First-principles data

PrScO$_{3}$ with the perovskite structure (Pnma, stress-free, axes a$_{pc}$ ≤ b$_{pc}$ ≤ c$_{pc}$) was studied in r2SCAN+rVV10 (remark: not checked against measurements), where its average inter-octahedral bond angle at the shared anions equals 147.1 ° and its max. cell-angle deviation from 90° equals 1.9 °.
AlCl3 adsorbed on chlorinated rutile TiO2(110), with 2.6 terminal Cl and 2.6 bridging Cl per nm² (coverage 0.87 per nm², intact) was studied in rev-vdW-DF2//r2SCAN+rVV10 (remark: not checked against measurements; depends on the slab's thickness; counts from the monomer, though the vapour can be largely dimers), where its adsorption energy E$_{ads}$ (negative = exothermic) equals -1.52 eV.
CH$_{2}$CO* + O* → CHCO* + OH* on Co(0001) was studied in r2SCAN+rVV10//rev-vdW-DF2 (remark: not checked against measurements), where its reaction energy E$_{rxn}$, non-interacting separate adsorbates equals -0.49 eV.
Within r2SCAN on r2SCAN+rVV10 geometries, an N atom (bonded to 2 C and Zr, and to Si of the surface) of intact adsorbed ZrCp(NMe2)3 on amorphous Si3N4 with 4.3 NH2 and 4.3 NH per nm² (coverage 0.86 per nm²) (remark: one small patch, and a learned potential made the glass; the surface is metastable, as it has a lower form; partly dissociated, with a bond stretched by over 18%; a bond of the surface opens) is found to have a Bader effective charge of nitrogen in the ground state of -1.52 e, a Q$_{Bader}$ of N (final state, incl. core-hole charge) of -1.33 e and an adsorbate Bader electron gain in the core-hole state (overstates charge transfer) of 0.17.
Within scalar-relativistic r2SCAN, an isolated pair of neutral As and I atoms (lowest electronic state found, spin-unrestricted) is found to have a ⟨S^2⟩ at 1.3 Å separation of 2.01, a ⟨S^2⟩ at 1.4 Å separation of 2.01, a ⟨S^2⟩ at 1.5 Å separation of 2.01, a ⟨S^2⟩ at 1.6 Å separation of 2.01, a ⟨S^2⟩ at 1.8 Å separation of 2.01 and a ⟨S^2⟩ at 2 Å separation of 2.01.
A (10$\bar{1}$0)-oriented surface of niobium disilicide in P6$_{4}$22, hexagonal (outer planes as cut: Nb/Si2/Si/Nb2 at depths of 0.0/0.7/1.3/2.1 Å) was studied in optB88-vdW//rev-vdW-DF2 (remark: not checked against measurements), where its E$_{surf}$ (at mid-range chemical potentials) equals 2.45 J m-2.
Within r2SCAN+rVV10, a C atom (bonded to 3 H and C) of intact adsorbed EtCOOH on ($\bar{1}$11)-oriented monoclinic HfO$_{2}$ after surface hydroxylation (2.3 × 10¹⁴ terminal and 2.3 × 10¹⁴ bridging OH groups/cm²) (adsorbed at a surface density of 0.76 × 10¹⁴ per cm²) (remark: at best metastable, as a reacted form is lower) is found to have a bond distance R(C–H) of 1.09 Å, a length of the C–C bond of 1.53 Å and a height z (z = 0 at the top heavy atom of the adsorbate-free surface) of 2.2 Å.
AlMe3 adsorbed on bare zinc-blende ZnS(110) (not dissociated, surface concentration 0.82E14 cm-2) was studied in RPBE-D3//r2SCAN+rVV10 (remark: the same calculation in r2SCAN+rVV10 missed its lab check), where its adsorption energy with respect to half a free trimethylaluminium dimer equals -0.50 eV.
the reaction SiClCH3* → CH3* + SiCl* on Si-terminated hexagonal MoSi2(10-11) was studied in RPBE//rev-vdW-DF2, where its activation energy from the adsorbed reactant equals 1.20 eV.
CHCCHCCHCO adsorbed on the Ru(0001) surface was studied in rev-vdW-DF2, where its d(C_ads–Ru_surf), shortest equals 2.06 Å, its d(O_ads–Ru_surf), shortest equals 2.10 Å, its longest intra-adsorbate C-C bond length equals 1.45 Å and its d(C–O) in the adsorbate equals 1.31 Å.
Randomly placed P atoms on Si sites in TiSi2 in Fddd (6.2 per 100 lattice sites, or 9% of the Si sites) was studied in GGA-PBEsol, where its minimum P–P nearest-neighbor distance equals 2.58 Å, its closest P···Ti contact equals 2.47 Å, its closest P···Si contact equals 2.45 Å, its minimum Ti–Ti nearest-neighbor distance equals 3.00 Å, its closest Ti···Si contact equals 2.50 Å and its minimum Si–Si nearest-neighbor distance equals 2.46 Å.
Within r2SCAN+rVV10, a free-standing (101) slab of polar orthorhombic (Pca21) ZrO$_{2}$ with 8 cation layers (polar axis c, each side gains 1 HCl for every 37 Å² cell, face names follow the film's polarization when cut) (remark: not checked against measurements; the film left that phase as it relaxed, and what it became depends on the search) is found to have a layer-resolved ECoN, cation layer 1 from the positive (P+) polar surface of 5.7, a layer-resolved ECoN, cation layer 2 from the positive (P+) polar surface of 6.7, a layer-resolved ECoN, cation layer 3 from the positive (P+) polar surface of 6.8, a layer-resolved ECoN, cation layer 4 from the positive (P+) polar surface of 6.7, a layer-resolved ECoN, cation layer 5 from the positive (P+) polar surface of 6.7 and a layer-resolved ECoN, cation layer 6 from the positive (P+) polar surface of 6.8.